Simulation summary

crystal	system	functional	remark	principal ²⁷Al hyperfine coupling of smallest magnitude [MHz]	intermediate-magnitude principal value of the ²⁷Al hyperfine tensor [MHz]	principal ²⁷Al hyperfine coupling of largest magnitude [MHz]
AlN	Ti-for-Al substitution complexed with a Zn-for-Al substitution (TiAl–ZnAl), charge +1, spin 1/2, about Cs symmetry, nucleus: Al with 4 N at 1.87 to 1.91 Å, 1.91 Å from the atom with the most spin	HSE06	the isotropic part lacks core polarization	-22.0	-25.5	-26.3